{"compound": "aluminum chromium tantalum oxide AlCrTaO6", "space_group": "#102", "system": "(100) surface plane, terminated by 3 O over AlCrTa", "method": "DFT (r2SCAN)", "E_vac − EF [eV]": 6.57}